DFT results

Q: What does r2SCAN+rVV10 give for Ni3UO6 (R-3)?
A: The density is 7.52 g/cm³ and the cohesive energy is 5.76 eV/atom.

Q: What does r²SCAN give for Ca$_{3}$Mn$_{2}$Fe$_{3}$O$_{12}$ (P1)?
A: The density is 4.19 g/cm³, the energy above competing phases is 68 meV/atom and the cohesive energy is 5.28 eV/atom.

Q: What does r²SCAN give for MnCr$_{2}$N$_{2}$ (I4/mmm)?
A: The net magnetic moment is 0.0 μB/atom.

Q: What does r²SCAN give for double perovskite Rb$_{2}$LiYBr$_{6}$?
A: The density is 3.76 g/cm³, the energy above competing phases is 4 meV/atom and the cohesive energy is 3.56 eV/atom.
Measurements on Rb2LiYBr6 (phase not stated) find a density of 3.8 g/cm³ (Ce-doped).